First-principles data

Q: What does LDA give for a Ta atom occupying a Ga lattice site in wurtzite gallium(III) phosphide (on 1 of 18 sublattice sites)?
A: The net magnetic moment of the simulation cell (spin only) is 1.909 Bohr magnetons and the max. atomic spin moment ms is 0.888 Bohr magnetons.

Task: estimate the r2SCAN+D3(BJ) result for the (010) orthorhombic Zr2ZnSi surface (Amm2) (d_slab = 7.6 Å).
Answer: surface energy 2.5 J m-2

Task: estimate the r2SCAN result for the (110) monoclinic Sr3In4Ge2 surface (C2/m) (d_slab = 12.9 Å).
Answer: mean nearest-neighbour distance 2.893 Å, slab thickness between the outermost nuclei 11.67 Å and shortest interatomic distance 2.610 Å

Q: What does r2SCAN give for orthorhombic HfO2 (hafnium dioxide) (Pbcn)?
A: The threshold energy for strong absorption (10 per micrometer) is 5.949 eV, the spectral reflectance at 589 nm is 12.74 %, the n at 589 nm is 2.110, the imaginary part of the refractive index at 589 nm is 0.000, the n at 193 nm is 3.260 and the imaginary part of the refractive index at 193 nm is 0.818.
In the lab, HfO2 (phase not stated) shows a refractive index of 1.95 (infrared).

Q: What does r2SCAN give for the (010) orthorhombic ZrPt6Zn5 surface (Cmmm) (d_slab = 18.0 Å)?
A: The surface energy is 1.8 J m-2.

Q: What does optB88-vdW give for monoclinic TaHf2S4Se2 (Cm)?
A: The formation enthalpy is -1.4 eV atom⁻¹.

Task: estimate the Stillinger-Weber (force field) result for orthorhombic ordered Cd0.25Hg0.75Te (Pmn21).
Answer: G_Hill 15.70 GPa, Hill-averaged Young's modulus 41.92 GPa, ν (Hill average) 0.335, longitudinal wave velocity of the polycrystalline aggregate 2.900 km/s, polycrystalline transverse sound velocity 1.444 km/s and θD from the mean sound velocity 149.2 K

Task: estimate the HSE06 result for the (010) surface of Ba5SnS6 (C2/m) (6.6 Å film).
Answer: surface energy 0.7 J m-2

Task: estimate the LDA result for a Ge atom occupying a Si lattice site in tetragonal ZrPd2Si2 (I4/mmm) (on 1 of 10 sublattice sites).
Answer: electronic DOS in a window of about ±0.4 eV centered on the Fermi energy 0.514 states/eV per atom

Q: What does HSE06 give for Pb substituting for Ti in Ti2VO5 (C2/c) (1 in 8) (remark: doubtful: it includes the strain energy of another functional's geometry)?
A: The substitutional energy is 6.1 eV.

Q: What does LDA give for orthorhombic Cu2GeS2Se (Imm2)?
A: The electronic DOS in a window of about ±0.4 eV centered on the Fermi energy is 0.107 states/eV per atom.

Task: estimate the MS-PBEl result for the (10-11) hexagonal CaMg3 surface (P63/mmc) (d_slab = 3.9 Å).
Answer: workfunction 3.1 eV

Task: estimate the SCAN+rVV10 result for Si substituting for As (next to 4 Al) in Al2BP2As (P3m1) (1 in 8) (remark: doubtful: it includes the strain energy of another functional's geometry).
Answer: substitutional energy 1.9 eV

Task: estimate the HSE06 result for a Fe atom occupying a Co lattice site in monoclinic ScMnCo2C (P2/m) (on 1 of 12 sublattice sites).
Answer: electronic DOS in a window of about ±0.4 eV centered on the Fermi energy 0.197 states/eV per atom, spin polarization ratio near the Fermi energy 32.63 %, net magnetic moment of the simulation cell (spin only) 36.81 Bohr magnetons and max. atomic spin moment ms 3.149 Bohr magnetons

Q: What does MACE-MPA-0 (machine-learned potential) give for KLaNb2O6 (I-42m)?
A: The lowest zone-centre optic mode frequency (negative when imaginary) is -61.72 cm-1.

Task: estimate the PET-OMAD-S (machine-learned potential) result for tetragonal Ti5ZnSb2 (I4/mcm).
Answer: G_Hill 57.32 GPa, Hill-averaged Young's modulus 148.0 GPa, elastic constant C11 224.3 GPa, elastic constant C12 86.09 GPa, elastic constant C13 66.15 GPa and elastic constant C33 185.3 GPa

Q: What does r2SCAN give for NaAuPbSe2 (P-1)?
A: The unit-cell parameter a is 4.895 Å, the lattice constant b is 7.328 Å and the c is 7.862 Å.

Q: What does r2SCAN+rVV10 give for MgNi6In5 (C2/m)?
A: The electronic DOS in a window of about ±0.4 eV centered on the Fermi energy is 0.523 states/eV per atom.

Q: What does HSE06 give for an Ag atom occupying an Al lattice site in cubic TiCu2Al (Fm-3m) (on 1 of 8 sublattice sites)?
A: The electronic DOS in a window of about ±0.4 eV centered on the Fermi energy is 0.284 states/eV per atom.

Q: What does LDA+U give for monoclinic Ca2V2O7 (calcium pyrovanadate) (C2/m) (remark: doubtful)?
A: The direction-averaged hole mass mh (harmonic mean) is 2.990 m₀.

Task: estimate the PBEsol+SOC result for a film with its surfaces parallel to the (110) planes of RhPt4 (approximately 9 Å thick, {210} in cubic notation, with cobalt replacing the outermost platinum).
Answer: workfunction 4.8 eV

Q: What does PET-OMat-S (machine-learned potential) give for orthorhombic La8IrRuZn6 (Cmmm)?
A: The highest phonon frequency at q = 0 for the cell used in the calculation is 146.1 cm-1 and the mixing enthalpy with respect to I4/mmm La4RuZn3 and I4/mmm La4IrZn3 is -0.317 meV atom⁻¹.

Q: What does PBEsol give for a film with its surfaces parallel to the (11-20) planes of BaGeAs (thickness ≈ 9 Å)?
A: The unit-cell parameter a is 4.654 Å, the lattice constant b is 7.937 Å, the mean nearest-neighbour distance is 2.784 Å and the thickness excluding van der Waals radii is 6.764 Å.

Q: What does LDA give for a Sb atom occupying a Se lattice site (site 2 of 2) in monoclinic ordered MgSe0.5Te0.5 (Cm) (on 1 of 12 sublattice sites)?
A: The computed largest gap near EF is 1.432 eV and the computed HOMO-LUMO gap is 0.163 eV.